Task: estimate the RPBE//rev-vdW-DF2 result for the reaction HF* + O* → OH* + F* on Mo(321) (remark: not checked against measurements).
Answer: surface reaction energy ΔE, each adsorbate in its own cell -1.43 eV

Q: What does r2SCAN+rVV10 give for the reaction C(CH3)3* → H* + CH2C(CH3)2(g) (β-hydride elimination; the group's β H atom goes to a surface Ge atom that is two bonds from its site) at the two atoms of one dimer (Ge-C(CH3)3 and Ge-H) on otherwise clean Si(001)-2×1, with its top layer of Ge (2.36 nm² cell) (remark: not checked against measurements; a state with two lone dangling bonds may have a lower, spin-polarized form; its electronic state is in doubt)?
A: The reaction energy including product desorption is 1.85 eV and the energy required to desorb the gaseous product is 1.02 eV.

Q: What does HSE06-D3(BJ)//r2SCAN+rVV10 give for the reaction [C4H12NSi]* + RuCpEt(CO)2 → [C4H12NSi]Ru(C5H5)Et(CO)* + CO (RuCpEt(CO)2 = dicarbonyl(cyclopentadienyl)(ethyl)ruthenium) at a full inhibitor layer of bis(dimethylamino)dimethylsilane (bound by SiMe2(NMe2)2 + H* → SiC4H12N* + C2H7N; 0.7 per nm²) on methylated amorphous SiO2 (a model of SiOCH), with 2.8 Si-CH3 and 1.4 OH per nm² (1.45 nm² cell) (remark: not checked against measurements; one patch of a glass that a learned potential made; the slab may have a lower form)?
A: The final-state energy with products adsorbed, relative to reactants at infinite separation is 1.19 eV and the overall reaction energy, separated reactants to separated products is 1.20 eV.

Task: estimate the RPBE//rev-vdW-DF2 result for the reaction Co(CH3CH(CH3)NCHCNCH(CH3)CH3)(iPr-dad)* → Co(iPr-dad)* + CH3CH(CH3)NCHCNCH(CH3)CH3* on Co/Si-terminated CoSi(100) (iPr-dad: 1,4-diisopropyl-1,4-diazabutadiene) (remark: this method puts whole depositions too far uphill).
Answer: surface reaction energy ΔE, each adsorbate in its own cell -0.81 eV

Task: estimate the r2SCAN+rVV10//rev-vdW-DF2 result for the reaction MoH(Cp)* → MoH* + (Cp)* on Si-terminated hexagonal MoSi2(10-11) (remark: this method puts whole depositions too far uphill).
Answer: surface reaction energy ΔE, each adsorbate in its own cell 2.45 eV

Q: What does RPBE//rev-vdW-DF2 give for the dissociation of adsorbed CH3CH(CH3)OH into adsorbed CH3CH(CH2)OH and H on Ru(0001) (remark: not checked against measurements)?
A: The surface reaction energy ΔE, each adsorbate in its own cell is 0.12 eV.

Task: estimate the ωB97M-V//r2SCAN+rVV10 result for the reaction PCl3 → PCl2* + Cl* (opening one of the surface's Si-Si bonds) on Si(100)-2×1:H, with a single H on every dimer atom (surface cell area 1.18 nm²) (remark: not checked against measurements).
Answer: adsorbed-product state energy with respect to the isolated reactants (with annealing of the surface) -1.11 eV

Task: estimate the optB88-vdW//rev-vdW-DF2 result for Ni(CO)* dissociation to Ni* + CO* over Si-terminated NiSi2(111) (remark: this method puts whole depositions too far uphill).
Answer: surface reaction energy ΔE, each adsorbate in its own cell 1.24 eV

Q: What does r2SCAN+rVV10//rev-vdW-DF2 give for the reaction SiH2I* → SiH2* + I* on Si-terminated IrSi(011) (axes b < a < c) (remark: not checked against measurements)?
A: The surface reaction energy ΔE, each adsorbate in its own cell is -0.23 eV.

Task: estimate the RPBE//rev-vdW-DF2 result for SiBrCl3* → SiBrCl2* + Cl* on C49 TiSi2(021) (Si-terminated, a < c < b setting) (remark: not checked against measurements).
Answer: surface reaction energy ΔE, each adsorbate in its own cell -0.64 eV

Q: What does optB88-vdW//rev-vdW-DF2 give for NH(a) → H(a) + N(a) on the Rh(111) surface predosed with carbon to a coverage of 4.0 atoms/nm² (supercell area of 1.01 nm²) (remark: not checked against measurements; the layer rearranges into a higher form than its reference, and a lower one may exist)?
A: The surface reaction energy ΔE, each adsorbate in its own cell is 0.40 eV.

Task: estimate the optB88-vdW//rev-vdW-DF2 result for the dissociation of adsorbed BHBr into adsorbed BBr and H on W(110) (remark: not checked against measurements).
Answer: surface reaction energy ΔE, each adsorbate in its own cell -0.15 eV